| formula | symmetry | system | theory | remark | result |
|---|---|---|---|---|---|
| Sn3Se2Te4 | P-3m1 | - | HSE06+D3(BJ) | doubtful: it includes the strain energy of another functional's geometry | formation energy -0.12 eV per atom |
| chalcopyrite beryllium silicon nitride | I-42d | at 2.5 GPa | HSE06 | - | calculated smallest direct gap 4.890 eV |
| Al8La3Ba | P3m1 | - | PBEsol | without LO-TO splitting | highest zone-center phonon frequency 296 cm⁻¹ |
| Cd5OS4 | I-4m2 | - | HSE06 | - | calculated band gap 1.71 eV |
| AlAgSiS4 | I-4 | -0.5% biaxial strain in the (001) plane | N12 | - | lowest optical phonon at the zone centre (negative if imaginary) 65.07 cm⁻¹; mean electronic relative permittivity 5.022; long-wavelength refractive index (mean over directions) 2.241; birefringence (extraordinary less ordinary index) -0.002 |
| ordered Zr0.5Ti0.5S3 | Pm | - | rVV10 | - | volume 20.3 Å³ per atom |
| Al3Ca | Fm-3m | - | LDA | - | elastic constant C11 50.23 GPa; elastic constant C12 55.52 GPa; elastic constant C44 22.61 GPa |
| Ga4In2AuAgLa2 | C2 | -1.6% biaxial strain in the (001) plane | HSEsol+SOC | - | calculated band gap 0.00 eV |
| Al4CdAs4S | R3m | -1% biaxial strain in the (10-10) plane | PBEsol | - | lowest optical phonon at the zone centre (negative if imaginary) 38.20 cm⁻¹; mean electronic relative permittivity 8.833; long-wavelength refractive index (mean over directions) 2.972 |
| W3Ta2C2N3 | P3m1 | - | PBEsol | - | lowest optical phonon at the zone centre (negative if imaginary) 82.88 cm⁻¹; resistivity from phonons at 300 K (in the basal plane) 29.15 μΩ cm; resistivity from phonons at 300 K (along c) 40.73 μΩ cm; electron-phonon coupling constant λ 0.360; electrons' mean free path at 300 K 9.205 nm |
| orthorhombic cesium lead bromide | - | +1.2% uniaxial strain along [100] | r2SCAN | - | longest distance from Pb to its first shell of neighbours 3.240 Å; mean transverse strain -0.384 % |
| Al6InN7 | R3m | - | HSE12s | - | calculated band gap 2.64 eV |
| RhNbGe | F-43m | +1.5% uniaxial strain along [110] | PBEsol | without LO-TO splitting | highest zone-center phonon frequency 248 cm⁻¹ |
| Ga2NAs | P3m1 | +1% biaxial strain in the (11-20) plane | r2SCAN | - | volume 16.8 Å³ per atom |
| GaAgPtPd | I4/mmm | +2% biaxial strain in the (001) plane | HISS | - | lowest optical phonon at the zone centre (negative if imaginary) 79.85 cm⁻¹ |
| Zn2HgMgS4 | R3m | - | PET-MAD-S 1.6+D3(BJ) (machine-learned potential) | - | volume 21.5 Å³ per atom |
| BiCoSe | Pmn21 | - | HSE06 | - | bulk modulus 98 GPa |
| Sn2Si2CGe3 | Cm | - | PET-OMAD-S (machine-learned potential) | - | formation energy 0.25 eV per atom |
| GaNiIr2 | P4/mmm | - | RPA@r2SCAN | doubtful: it includes the strain energy of another functional's geometry | formation energy -0.22 eV per atom |
| CaRbH2F | P4/mmm | - | HSE06 | - | calculated smallest direct gap 4.254 eV |
| PbHfSi2CGe3 | Cm | - | r2SCAN | - | volume 20.9 Å³ per atom |
| Ga2Zr | P6/mmm | - | LDA | without LO-TO splitting | highest zone-center phonon frequency 308 cm⁻¹ |
| Cs2WO2S2 | C2/c | -1.5% biaxial strain in the (001) plane | PBEsol | - | lowest optical phonon at the zone centre (negative if imaginary) 23.43 cm⁻¹; mean electronic relative permittivity 3.397; long-wavelength refractive index (mean over directions) 1.843 |
| Cu2MgSiSe4 | Pmn21 | +6.75% shear strain between [010] and [100] | B3LYP | - | calculated band gap 2.40 eV |